| compound | symmetry | functional | nearest neighbours (Pt–Se) [Å] | nearest neighbours (Pt–Sb) [Å] |
|---|---|---|---|---|
| PtSbSe | Pmn21 | r2SCAN | 2.61 | 2.63 |